Formula & Symmetry & System & observed & Theory & Calculated electronic band gap [eV] \\
\hline
PbLaAgS$_{2}$Se & Cmcm, #63 & - & - & DFT (r2SCAN) & 1.9 \\
Pd$_{2}$Si & Fm-3m, #225 & - & Pd2Si (P-62m): band gap 0 eV (a metal, no gap) & GW (G0W0@PBEsol) & 0.0 \\
TiHfCN & P4/mmm, #123 & - & - & WC & 0.0 \\
CoTi$_{2}$S$_{4}$ & C2/m, #12 & 6 GPa & - & DFT (r2SCAN) & 0.0 \\
HfPt2Al & Fm-3m & - & - & r2SCAN+SOC & 0.0 \\
Rh8IrRuV2 & C2/m & - & - & HSE12s & 0.0 \\
PbSiGe$_{6}$ & I-4, #82 & - & - & GFN1-xTB (tight binding) & 0.0 \\
AgLi2IrH6 & P-3m1 & - & - & DFT (LDA) & 1.4 \\
CaHfSe3 & Amm2 & - & - & TASK & 0.9 \\
3R-Lu$_{2}$CCl$_{2}$ & - & 2 GPa & - & B1WC & 1.8 \\
Ag$_{2}$BiPO$_{6}$ & C2/m, #12 & with the lattice vectors of Ag$_{2}$VPO$_{6}$ & - & DFT (PBEsol) & 0.0 \\
C$_{6}$H$_{8}$I$_{4}$Hg$_{2}$N$_{2}$ & P-1, #2 & 8 GPa & - & HSE12 & 2.5 \\
AgIrS$_{2}$ & P-3m1, #164 & - & - & WC & 0.3 \\
In4GaScP6 & Pmm2 & - & - & Hartree-Fock & 7.4 \\
LaBiH2I4 & C2/m & - & - & SOGGA & 1.6 \\
NaAg$_{2}$AlF$_{6}$ & Fm-3m, #225 & 6 GPa & - & DD-r2SCANH & 6.6 \\